DFT results

r2SCAN with a full core hole predicts that an O atom (of a hydroxyl; neighbours Ga at 1.92 Å (which has 4 O), Zn at 2.16 Å (5 O); H at 0.975 Å; 0.97 Å from the defect) at interstitial H (charge +1; as a hydroxyl; nearest metals Ga at 2.3 Å, Zn at 2.4 Å, Zn at 2.6 Å, In at 2.8 Å and In at 2.8 Å) in amorphous form of InGaZnO4 (convolved with a 1 eV broadening function, energies calibrated on the observed peak of ZnO) (remark: not checked against measurements; a learned potential made the glass; includes a lasting rearrangement of the glass) has an O K-edge XAS peak cross-section (1st of 2 peaks) of 1.30 Mb and a σ_abs at O K-edge peak 2 of 2 of 0.55 Mb.